Computed values

When oxygen on a monolayer of Os on Pt on Os(0001) at +2% strain is calculated with r²SCAN (VASP, free layers: 2, k points: 12, layers: 4), the adsorption energy E<sub>ads</sub> of O at 1/4 monolayer is -3.14 eV and the change in surface work function upon adsorption of 1/4 ML is -0.15 eV.